Calculated properties

| crystal | symmetry | system | theory | remark | result |
|---|---|---|---|---|---|
| amorphous phase of In-Ga-Zn-O with 1:4:1 cation stoichiometry | - | O atom (bonded to 3 Ga; 3.04 Å from the defect) at an O vacancy holding one H (charge +1; as H on metal; the missing O was bonded to 1 In and 3 Ga; nearest metals Ga at 1.9 Å, Ga at 2.1 Å, Ga at 2.5 Å, In at 2.5 Å and Ga at 3.2 Å) | DFT-r2SCAN | not checked against measurements; a learned potential made the glass; without the cell's charged background, about 0.2 eV higher per unit of positive charge; with the core hole its sign may differ | O 1s XPS binding energy shift (initial-state approximation) referenced to the mean of all O sites in the defect-free film 0.74 eV; O 1s binding energy shift without final-state effects, relative to the same atom in the absence of the defect 0.24 eV |
| the gas-phase protolysis TiBr4 + CH3CH2OH → Ti(CH3CH2O)Br3 + HBr | - | - | r2SCAN-D4//ωB97X-D3(BJ) | the same calculation in ωB97M-V missed its lab check on activation energies | activation enthalpy at 298 K relative to the separated reactants on the singlet surface 4.9 kJ/mol |
| V_O + 2H defect close to the GeO<sub>2</sub>/Ge(001) interface | - | 0.4 Å into the amorphous GeO2 from interface 1 | TASK | one site in one model; a metastable level in HSE06; the same calculation in HSE06 missed its lab check | trap energy E<sub>T</sub> − E<sub>V</sub> for the +2/+1 transition, referenced to the Ge valence band 0.30 eV |
| Ge(OH)<sub>3</sub>–SiH<sub>3</sub> + H2O (aqueous Ge–Si cleavage assisted by H<sub>3</sub>PO<sub>4</sub>, SiGe cluster model) | - | 3 further explicit waters, etchant at 1 mol/L, direct path with no adduct | ωB97M-V/SMD//B3LYP-D4 | this method missed its lab check; ωB97M-V's barriers for Ge and SiGe are far above those from measured etch rates | activation free energy at 25 °C (largest rise from the reactants or any earlier minimum) 182.1 kJ/mol; lg(k/s⁻¹) per bond from Eyring theory at 25 °C and c(etchant) = 1 mol/L -19.1; log_10 of the per-bond second-order Eyring rate constant (M⁻¹ s⁻¹) at 25 °C in the dilute limit -19.1 |
| baddeleyite-type HfO<sub>2</sub> | - | (S<sub>O</sub>–C<sub>O</sub>) defect complex, charge -1, spin 1/2, on the O site with 4 Hf at a mean 2.20 Å and the O site with 3 Hf at a mean 2.08 Å, about C1 symmetry, nucleus: O with 4 Hf at 2.12 to 2.31 Å, 2.76 Å from the atom with the most spin | DFT-HSE06 | this charge is never the stable one | a<sub>iso</sub>(¹⁷O) -4.90 MHz; uniaxial hyperfine constant b of the oxygen-17 nucleus (A∥ = a + 2b) -1.94 MHz; ¹⁷O C<sub>Q</sub> -0.87 MHz; η<sub>Q</sub> 0.88; ∫(ρ↑ − ρ↓) dV over the atom's Voronoi cell 0.010 electrons; s-projected spin magnetization within the atom's PAW sphere 0.001 electrons |
| an extra Sr atom in phosphosilicate glass with one P to eight Si | - | charge 0, mean over cells' lowest sites | DFT-r2SCAN | the glass is a bond-switching model | Bader charge on the Sr atom 1.70 e; net magnetic moment (spin) 0.0 μ_B |
| gas-phase protolysis Ti(CH3)2Cp2 + N2H4 → Ti(NH2NH)(CH3)2Cp + CpH | - | - | transition-state theory with Eckart tunneling on r2SCAN-D4//ωB97X-D3(BJ) | the same calculation in ωB97M-V missed its lab check on rates | common logarithm of the high-pressure limiting rate coefficient in cm³ molecule⁻¹ s⁻¹ at 100 °C -21.7; common logarithm of the high-pressure limiting rate coefficient in cm³ molecule⁻¹ s⁻¹ at 200 °C -20.2; common logarithm of the high-pressure limiting rate coefficient in cm³ molecule⁻¹ s⁻¹ at 300 °C -19.1; common logarithm of the high-pressure limiting rate coefficient in cm³ molecule⁻¹ s⁻¹ at 400 °C -18.3 |
| N diffusion along the coincidence interface of Ru(0001) with N-terminated WC-type TaN(0001) | - | matched at 16:13 surface cells, rotated by 13.9°, TaN strained by 2.2% and 2.2% | RPBE | the same calculation in r2SCAN missed its lab check; an idealized interface; some host atoms leave their sites in the lowest form | interstitial N migration energy along [2-1-10] 1.10 eV; interstitial N migration energy along [01-10] 1.10 eV |
| amorphous In-Ga oxide (In:Ga = 1:5) | - | O atom (bonded to 2 Ga; 2.85 Å from the defect) at an O vacancy holding one H (charge -1; as H on metal; the missing O was bonded to 3 Ga; nearest metals Ga at 1.8 Å, Ga at 1.8 Å, Ga at 2.0 Å, Ga at 3.3 Å and Ga at 3.6 Å) | HSE06 on r2SCAN geometries | such values missed their lab check; a learned potential made the glass; metals trap two of the electrons, and in HSE06 such forms are almost never as stable as charge +1 | C_Q(¹⁷O) -7.14 MHz |
| hexagonal GaN | - | point defect Au<sub>Ga</sub>, charge -1, spin 1/2, about C3v symmetry, nucleus: Ga with 4 N at 1.95 to 1.96 Å, 5.19 Å from the atom with the most spin | DD-PBE0 on HSE06 geometries | - | ⁶⁹Ga quadrupole coupling constant 4.61 MHz; ∫(ρ↑ − ρ↓) dV over the atom's Voronoi cell 0.001 electrons |
| amorphous In-Ga-Zn oxide (In:Ga:Zn = 1:1:4) | - | Zn atom (bonded to 4 O; 3.44 Å from the defect) at an O vacancy (charge +2; the missing O was bonded to 4 Zn; nearest metals Zn at 1.9 Å, Zn at 2.0 Å, Zn at 2.2 Å, Zn at 2.5 Å and Zn at 3.4 Å) | DFT-r2SCAN | such values missed their lab check; a learned potential made the glass; includes a lasting rearrangement of the glass | C_Q (e²qQ/h) of ⁶⁷Zn 22.9 MHz; asymmetry parameter η of the electric field gradient tensor 0.64 |
| bare Co(0001) | - | surface Co atom (bonded to 9 Co, and to Mo of the adsorbate; 0.1 Å below the adsorbate-free surface's top heavy atom) beside the adsorbed product of the step MoO2Cl2 → MoO2Cl* + Cl*, coverage 1.19 per nm² | r2SCAN on r2SCAN+rVV10 geometries | the product may have lower forms | atoms-in-molecules (AIM) charge on Co in the ground state -0.27 e; Bader charge of Co with the core hole (hole charge included) -0.32 e; Co atomic spin moment (ground state) 1.42 μ_B; spin magnetic moment localised on the cobalt site with the core-level vacancy present 0.29 μ_B |
| F-covered α-quartz SiO<sub>2</sub>(0001) at 9.7 F nm⁻² | - | etch step (*O)SiF3 + F(g) → *O• + SiF4(g) (F• breaking the last Si-O back bond, from the Si side; once the site has reacted with 1 HF), 1.44 nm² cell | rev-vdW-DF2//r2SCAN+rVV10 | r2SCAN+rVV10 missed its lab check on barriers; semilocal DFT tends to lower or remove radicals' barriers | activation barrier relative to the adsorbed state -0.03 eV; transition-state energy relative to the separated reactants -0.20 eV; E<sub>TS</sub> − E<sub>products</sub>(ads) 1.10 eV; overall barrier height with desorption, max(E<sub>j</sub> − E<sub>i</sub>) for state j after state i 0.35 eV |
| amorphous In-Ga oxide (In:Ga = 3:1) | - | In atom (neighbours O at 2.07, 2.11, 2.16 and 2.20 Å; H at 1.79 Å; nearest metal In at 3.36 Å; 1.79 Å from the defect) at interstitial H (charge -1; as H on metal; nearest metals In at 1.8 Å, In at 1.9 Å, In at 3.0 Å, In at 3.1 Å and In at 3.1 Å) | LAK on r2SCAN geometries | such values missed their lab check, which had only other elements; a learned potential made the glass; usually not the lowest form at this charge | C_Q(¹¹⁵In) -132 MHz; asymmetry parameter η of the electric field gradient tensor 0.68 |
| F⁻/NH<sub>4</sub>⁺ etching of the Si-H bond of the SiH(GeH<sub>3</sub>)<sub>2</sub>-H cluster (model for SiGe) in water | - | 3 further explicit waters, etchant at 1 mol/L, its parts already together, associative path | LC-ωPBE-D3(BJ)/SMD//B3LYP-D4 | this method missed its lab check; the change with temperature is unreliable | log10(k<sub>Eyring</sub>/s⁻¹) per bond at 80 °C with 1 mol/L pre-associated etchant -3.7 |
| clean InAs(111)B-(2×2) surface | - | reaction Ga(CH3)3(g) → Ga(CH3)2* + CH3* (dissociative adsorption) at two atoms of one trimer (bare As and bare As), 1.92 nm² cell | r2SCAN+rVV10 | not checked against measurements; other bonds change too | overall reaction energy, from the separated reactants to the product 0.24 eV |
| otherwise H-passivated Si(001)-(2×1) surface | - | band of the twist of GeH2 bonded to Ge and Si (mixed with the wag of GeH2 bonded to Ge and Si; one mode per cell) at the reacting site after the step Ge2H6(g) → Ge2H5* + H* (at the two atoms of one dimer (bare Si and bare Si)), 2.4 nm² cell | r2SCAN+rVV10 | not checked against measurements; the product may have lower forms | IR intensity per cell from the dynamic dipole normal to the surface 23 km/mol |
| clean (111) surface of copper | - | one impact of a neutral 75 eV Ar atom, incident along the normal, aimed at a point 0.1 Å from the middle of the widest gap between the top atoms, on a line that passes 1.36 Å from Cu at the top and 1.47 Å from Cu at the top, slab at 0 K, at the moment of the greatest force on the projectile | RPBE on r2SCAN geometries | not checked against measurements; one trajectory, not a mean | E<sub>pot</sub> relative to the resting slab plus the isolated projectile 39.93 eV |
| dissociation of adsorbed HCOOH into adsorbed COOH and H on the Ir(211) surface precovered with 1.6 MeCp ligands per nm² | - | 1.82 nm² cell | r2SCAN+rVV10//rev-vdW-DF2 | the same calculation in rev-vdW-DF2 missed its lab check on clean surfaces' barriers; the clean surface's cell may differ in width; the clean surface's value is doubtful | coverage-induced shift of the transition-state energy from its clean-surface value, both relative to the gas phase 0.06 eV |
| 19.6 O atoms nm⁻² on initially bare Si<sub>0.5</sub>Ge<sub>0.5</sub>(100) with p(2×2) buckled dimers | - | removal of one surface atom as Ge(g), 1.23 nm² cell | HSE06//r2SCAN+rVV10 | not checked against measurements; a rebuilt layer, which a real surface needn't reach; an upper bound; one random arrangement of the alloy | minimum removal energy over the sites sampled, any ligands coming from the surface 3.81 eV |
| α-Al2O3 | R-3c | Ca on Al's site next to interstitial Cu, charge -1, spin 1/2, about C3 symmetry, nucleus: Ca with 9 O at 2.04 to 2.80 Å, part of the defect, 2.7 Å from the atom with the most spin | PBEsol on HSE06 geometries | this charge is never the stable one | ⁴³Ca quadrupolar coupling constant C<sub>Q</sub> -8.74 MHz; ∫(ρ↑ − ρ↓) dV over the atom's Voronoi cell 0.001 electrons |
| N<sub>2</sub>(ads) → 2 N(ads) on Rh(211) covered with 9.4 NH nm⁻² | - | 1.07 nm² cell | rev-vdW-DF2 | the barrier may be too high, as the path starts above the reactants' lowest state; the layer rearranges into a higher form than its reference, and a lower one may exist | stretched N–N distance of the dissociating bond in the transition state 1.96 Å; ν‡ (magnitude of the imaginary frequency, fixed slab) 258 cm-1; net Bader charge on the adsorbate in the activated complex -1.10 e; change in forward activation energy on including zero-point energy -0.04 eV |
| a-Y<sub>2</sub>O<sub>3</sub> | - | reaction Y-O + NH3 → Y-NH2 + H-O of one molecule with one Y-O bond, at one 2.44 Å bond picked as typical, with the attacked Y bonded to 6 O, and the leaving O to 4 Y at angles of 100°, 106° and 142° to the bond | PBE0-D3(BJ) on r2SCAN+rVV10 geometries | the same calculation in r2SCAN+rVV10 missed its lab check on reaction energies; a learned potential made the glass; other bonds change too; the search is unsure in glasses with a metal; the attacked bond doesn't fully break; counted from a lower form of the glass | energy of reaction from the separated gas molecule and glass, negative when energetically favored 0.15 eV |
| 4H-SiC | P63mc | interstitial Ir, 4H polytype, charge +1 | DFT-r2SCAN | - | Bader charge of one C atom 1.8 Å from the defect center -1.54 e; C Bader charge averaged over 2 atoms located 2.2 Å from the center of the defect -2.50 e; Si Bader charge averaged over 2 atoms located 2.2 Å from the center of the defect 2.59 e; Bader charge of one Si atom 2.5 Å from the defect center (lower value of the 2 types at that distance) 2.69 e; q<sub>Bader</sub>(Si) for one atom 2.5 Å from the defect center (higher of 2 distinct values at this distance) 2.75 e; Si Bader charge averaged over 2 atoms located 2.7 Å from the center of the defect 2.71 e |
| Rh-Al compound RhAl | Pm-3m | Sn dissolved, rich limits set by the pure elements or spontaneous vacancies, ignoring other compounds | optB86b-vdW on r2SCAN geometries | the same calculation in r2SCAN missed its lab check; may not be converged with the cell's size; this route is in doubt | Rh-rich equilibrium activation enthalpy of diffusion via V_Rh, with its most stable site as the zero of energy 9.05 eV; activation energy for Rh-vacancy-mediated diffusion at equilibrium under Al-rich conditions, referenced to the most stable site 3.85 eV |
| a-Ga-Zn-O (cation ratio Ga:Zn = 1:2) | - | O vacancy holding one H (charge 0; as H on metal; the missing O was bonded to 2 Ga and 1 Zn; nearest metals Zn at 1.6 Å, Ga at 1.9 Å, Ga at 2.1 Å, Zn at 3.1 Å and Zn at 3.5 Å) | DFT-r2SCAN | not checked against measurements; a learned potential made the glass; this form is never the stable one in HSE06 | standard deviation of the full EPR spectrum due to In, Ga and H hyperfine splittings 81.4 mT; rms width of the whole ESR spectrum from In, Ga and H hyperfine coupling with the dominant nucleus omitted 5.6 mT; PR_spin (fraction of cell, ≈160 atoms) 0.041 |
| Ru(CH<sub>2</sub>CHCHCH<sub>2</sub>)(CO)<sub>3</sub>(ads) → Ru(CO)<sub>3</sub>(ads) + CH<sub>2</sub>CHCHCH<sub>2</sub>(ads) on Ru(0001) | - | - | r2SCAN+rVV10//rev-vdW-DF2 | the same calculation in rev-vdW-DF2 missed its lab check; a ligand is bound by another atom than usual | E<sub>TS</sub> − E<sub>IS</sub>, with the adsorbed reactant as initial state 0.38 eV |
| amorphous In-Zn oxide (In:Zn = 1:2) | - | O atom (bonded to 3 In; 3.24 Å from the defect) at an O vacancy holding one H (charge +1; as H on metal; the missing O was bonded to 2 In and 2 Zn; nearest metals Zn at 1.9 Å, In at 2.3 Å, Zn at 2.6 Å, In at 2.7 Å and Zn at 3.1 Å) | LAK on r2SCAN geometries | such values missed their lab check; a learned potential made the glass | C_Q(¹⁷O) 3.97 MHz |
| zinc-blende GaP | - | point defect Pt<sub>Ga</sub>, net spin 2 μB at charge +1 and 3 μB at charge 0 | DFT-r2SCAN | the spin is unsure; such barriers missed their lab check, and real ones can be far lower | hole capture barrier from Marcus theory (initial charge state 0) 0.03 eV |
| SnSSe (Se-Sn-S from the bottom) on HfSe<sub>2</sub> bilayer with the HfSe<sub>2</sub> layer on AbC and the SnSSe layer on BcA sites | - | sites lettered from the bottom, anions in capitals, strained to a common lattice | optB86b-vdW | not checked against measurements | dipole potential step (upper vacuum relative to lower vacuum) -429.4 mV; interlayer shear mode of rigid layers 11.8 cm-1; out-of-plane rigid-layer mode frequency 28.1 cm-1 |
| the aqueous cleavage of the Si-O bond of Si(CH3)3-OH (a cluster model of a low-k organosilicate) by water | - | 3 further explicit waters, in pure water, direct path with no adduct | DLPNO-CCSD(T)/CBS//B3LYP-D4 plus ωB97M-V/SMD solvation | this method missed its lab check; the change with temperature is unreliable | lg(k/s⁻¹) per bond from Eyring theory in pure H2O at 80 °C -13.8; lg(k/s⁻¹) per bond from Eyring theory in pure H2O at 160 °C -10.5 |
| scission of the Si-N bond of Si(OH)<sub>2</sub>F-NHSiH<sub>3</sub> (a Si3N4 model cluster) by H<sub>2</sub>F<sub>3</sub>⁻ in aqueous solution | - | 3 further explicit waters, etchant at 1 mol/L, associative path | ωB97M-V/SMD//B3LYP-D4 | this method missed its lab check; ωB97M-V's Si-N barriers are far below those from measured etch rates | gas-phase electronic component of the free-energy barrier at 25 °C -59.4 kJ/mol; ΔΔG‡_solv (continuum model, 25 °C) 33.6 kJ/mol; ΔZPE term of the free-energy barrier ΔG‡ at 25 °C 11.7 kJ/mol; thermal enthalpy part of the Gibbs energy barrier at 25 °C -0.1 kJ/mol; −TΔS‡ at 25 °C 55.6 kJ/mol |